First-principles data

Calculations on Y/Ta co-substituted Pca2₁ ZrO₂ (Y on 3.12% of cation sites, Ta on 3.12% of cation sites) (zero external stress, random alloy modelled by one Zr₃₀YTaO₆₄ SQS) with DFT-LDA (remark: not checked against measurements) yield a unit-cell parameter a of 5.216 Å, a b-axis length of 5.020 Å and a lattice constant c of 5.035 Å.

Calculations on the recoil ejection of Al from the surface of clean Al(100) surface (recoil atom: outermost Al, Al–Al bonds to surface: 8, direction: outward normal, recoil energy: 4.473 eV, cell area: 1.27 nm², temperature: 0 K, trajectories: 1) with r²SCAN molecular dynamics yield a rise in potential energy 83.69 fs into the simulation of 3.43 eV and a rise in potential energy 105.64 fs into the simulation of 3.80 eV.

Calculations on an O atom (neighbours Ga at 1.88 Å (which has 4 O), Ga at 1.92 Å (5 O), In at 2.11 Å (4 O); 3.41 Å from the defect) at an O vacancy (charge 0; the missing O was bonded to 2 In and 2 Zn; nearest metals In at 1.8 Å, In at 2.2 Å, Zn at 2.5 Å and Zn at 2.6 Å) in a-InGaZnO₄ (low density, 5.24 g/cc) with LAK with a full core hole on r²SCAN geometries (remark: such values missed their lab check; a learned potential made the glass) yield an O K-edge NEXAFS onset shift referenced to the same atom without the defect of 0.03 eV and a ΔE_centroid (O K-edge XAS, relative to the same atom without the defect) of 0.50 eV.

With PBE0-D3(BJ), we obtain for the gas-phase reaction AlH3(PH3) → AlH3 + PH3 a reactant Al-P distance to the leaving group of 2.515 Å, a total Wiberg-Mayer bond order to the leaving ligand of 0.58, a relaxed bond force constant k_relaxed for the bond that dissociates of 62 N/m, a net charge on the dissociating ligand in the undissociated reactant from Bader analysis of 0.01 e and a bond snapping energy (electronic, unrelaxed fragments) of 89 kJ mol⁻¹.

With r²SCAN on PBEsol geometries, we obtain for antisite disorder in Cu₃Al (space group Pmmn) (degree of long-range order η = 0.00, 1 for perfect order, 0 for a random alloy) an approx. Al share of PDOS(EF) of 10 % and an approx. Cu share of PDOS(EF) of 90 %.

With hybrid DFT (HSE06), we obtain for Heusler Ni2ZrIn (space group Fm-3m) (r2SCAN structure) a mean Fermi velocity vF of 4.63 ×10⁵ m/s.

Calculations on the gas-phase dissociation SeH(iPr) → Se(iPr) + H with CCSD(T)//ωB97X-D3(BJ) (remark: not checked against measurements) yield a dissociation energy at 0 K of 3.22 eV.

Calculations on a bilayer of α-In2Se3 (fourfold side down) midway between AbBcA BaAcB and AbBcA CbBaC stacking (stacking notation starts at the bottom, capitals mark anions) with r²SCAN+rVV10 (remark: not checked against measurements; rough, as the gap is nearly or fully closed; a layer's own planes slip at some shifts, so it may keep its form only by symmetry) yield an energy relative to AbBcA BaAcB stacking of 20.81 meV per unit cell, a spacing of the atomic planes bounding the van der Waals gap of 3.245 Å and a potential step ΔV (upper minus lower vacuum) of -2494.3 mV.

With hybrid DFT (HSE06), we obtain for oxygen interstitial close to the amorphous Al₂O₃/amorphous InGa₃Zn₂O₈ interface (0.9 Å into the amorphous InGa3Zn2O8 from interface 2, bonded to 1 Al + 1 Ga + 1 O at charge +2, bonded to 1 Ga + 1 In + 1 Zn at charge -2) (remark: one site in one model; the defect moves or rebonds away from this site; its depth differs with its charge) a total spin magnetic moment (q = -1) of 1 μ_B, a nearest-neighbor distance of the O atom, to Ga, charge state -1 of 1.887 Å, an IAO charge of the O atom, charge state -1 of -0.88 e and a maximum Hirshfeld spin moment on a single atom (O), charge state -1 of 0.48 μ_B.

Calculations on the surface reaction AlH₃F(ads) + TaF₄(ads) → TaHF₄(ads) + AlH₂F(ads) on Al-terminated Al₃Ta(110) with harmonic transition-state theory on r²SCAN+rVV10//rev-vdW-DF2 (remark: the same calculation in rev-vdW-DF2 missed its lab check on barriers; the saddle is mainly another motion than the bond's breaking) yield a log10 of the forward reaction rate per site in s⁻¹ at unit coverages and 200 °C of 9.7, a log10 of the forward reaction rate per site in s⁻¹ at unit coverages and 300 °C of 10.4, a log10 of the forward reaction rate per site in s⁻¹ at unit coverages and 400 °C of 10.8 and a 300 °C reverse rate constant per site at unit coverages, log10(k/s⁻¹) of 8.5.

With ωB97M-V//ωB97X-D3(BJ), we obtain for cleavage of free AlCl(OH)⁺ into Al(OH) and Cl with the charge retained on the Cl fragment (remark: not checked against measurements) an energy change on dissociation at 0 K of 8.37 eV.

Calculations on hydrogen abstraction from N₂H₄* by hfac* yielding NH₂NH* and Hhfac* on the (111) face of rhodium (Hhfac: hexafluoroacetylacetone (enol), hfac: hexafluoroacetylacetonate) with RPBE//rev-vdW-DF2 (remark: not checked against measurements) yield a ΔE of reaction with adsorbates at infinite separation of -0.27 eV.